DFT results

Task: estimate the vdW-DF2 result for Mg2SnSiN4 (I-4).
Answer: harmonic mean of the directional hole effective masses 1.144 m₀

Task: estimate the r²SCAN result for MgAl<sub>2</sub>PbO<sub>6</sub> (magnesium aluminum lead oxide) (R3).
Answer: Hill shear modulus 108.1 GPa, modulus of elasticity (Hill average) 271.8 GPa, stiffness matrix element C11 375.9 GPa, stiffness matrix element C12 144.5 GPa and stiffness matrix element C13 93.22 GPa

Q: What does HSE06 give for rhombohedral potassium niobate ((11-20) plane strained biaxially by -3%)?
A: The effective mass of electrons is 0.47 m₀.

Q: What does HSE06+D3 give for InSH (Pm) (-1% uniaxial strain parallel to [001])?
A: The volume is 22 A^3/atom.

Q: What does r²SCANh give for La<sub>2</sub>S<sub>2</sub>Te (P-3m1)?
A: The computed minimum direct band gap is 3.118 eV.

Task: estimate the PET-OMat-S (machine-learned potential) result for W2PtCo2Si4 (P3m1).
Answer: volume 15 A^3/atom

Task: estimate the PET-MAD-S 1.6 (machine-learned potential) result for La<sub>2</sub>SbTe (Cmme) (remark: without LO-TO splitting).
Answer: highest optical phonon frequency at Γ 135 cm-1

Task: estimate the r²SCAN result for the Ru-Pt-Al compound Ru<sub>2</sub>PtAl<sub>3</sub> (Cmmm).
Answer: formation energy -1.0 eV atom⁻¹

Task: estimate the r²SCAN result for ordered NiGe<sub>0.5</sub>Si<sub>0.5</sub> (P2<sub>1</sub>/m) ((001) plane strained biaxially by -1%).
Answer: volume 12 A^3/atom

Q: What does PET-OMAD-S (machine-learned potential) give for Ta4AuHgC2 (P-6m2)?
A: The volume is 15 A^3/atom.

Task: estimate the vdW-DF-C09 result for Ta (tantalum) (R-3m).
Answer: DOS near E<sub>F</sub> (about ±0.2 eV) 1.342 states/eV per atom and Fermi velocity averaged over the Fermi surface 3.907 10⁵ m/s

Task: estimate the HSE06 result for SrY<sub>2</sub>S<sub>4</sub> (strontium yttrium sulfide) (P2/m).
Answer: average first-shell bond length around the S site 2.831 Å

Task: estimate the OFR2 result for CrHf<sub>2</sub>NbN<sub>4</sub> (chromium hafnium niobium nitride) (C2/m) (lattice fixed to that of CrTi<sub>2</sub>NbN<sub>4</sub>).
Answer: magnetic moment 0.2 μB/atom

Q: What does r²SCAN give for Si<sub>3</sub>Ge<sub>4</sub> (C2/m) (P = 2 GPa)?
A: The volume is 21 A^3/atom.

Task: estimate the MACE-MPA-0 (machine-learned potential) result for the Hf-Ni compound HfNi<sub>7</sub> (P-6m2).
Answer: volume 12 A^3/atom

Q: What does LDA give for Pd2CrTe4 (C2/m) (spins parallel)?
A: The largest atomic spin magnetic moment is 2.204 Bohr magnetons.

Q: What does OFR2 give for the Li-Sc-Rh-Pt compound LiScRhPt (F-43m) (lattice fixed to that of MgScRhPt)?
A: The DOS near E<sub>F</sub> (about ±0.2 eV) is 0.338 states/eV per atom and the Fermi velocity averaged over the Fermi surface is 7.711 10⁵ m/s.

Q: What does MACE-MPA-0 (machine-learned potential) give for GdSH (P-6m2)?
A: The Hill shear modulus is 64.83 GPa, the modulus of elasticity (Hill average) is 155.2 GPa, the stiffness matrix element C11 is 178.6 GPa, the stiffness matrix element C12 is 51.46 GPa, the stiffness matrix element C13 is 28.44 GPa and the stiffness matrix element C33 is 193.9 GPa.

Q: What does PBEsol give for NbWRu₂Ni₂ (Imm2, orthorhombic)?
A: The volume is 14 A^3/atom.

Q: What does r²SCAN give for Li<sub>7</sub>TaO<sub>6</sub> (lithium tantalum oxide) (R3) (remark: doubtful: two programs disagree under PBEsol)?
A: The effective mass of electrons is 2.67 m₀.

Task: estimate the r²SCAN result for the Ti-W-Cu-Rh compound TiWCu<sub>2</sub>Rh<sub>2</sub> (Imm2).
Answer: D<sub>calc</sub> 11.26 g/cc, mean distance to the closest neighbouring atom 2.525 Å, lattice parameter a 4.652 Å, length of lattice vector b 5.177 Å, c lattice constant 6.913 Å and mean distance between the titanium site and the 16 closest atoms 2.910 Å

Task: estimate the r²SCAN result for Na<sub>5</sub>BiO<sub>5</sub> (sodium bismuth oxide) (C2/m).
Answer: volume 14 A^3/atom

Task: estimate the r²SCAN result for alpha-CdUO<sub>4</sub> ((0001) plane strained biaxially by +3%) (remark: without LO-TO splitting).
Answer: highest optical phonon frequency at Γ 675 cm-1

Q: What does HSE06 give for 27R-SiC (R3m)?
A: The computed minimum direct band gap is 4.238 eV.
As measured, SiC (cubic, F-43m) has a smallest direct gap of 6.0 eV (300 K).